Simulation summary

HSE06 run on Mg2Hg2S3Se (space group R3m, rhombohedral), -1% isotropic strain within the (11-20) plane (remark: without LO-TO splitting) finished: highest phonon wavenumber at q = 0 (without LO–TO splitting) = 369 cm^-1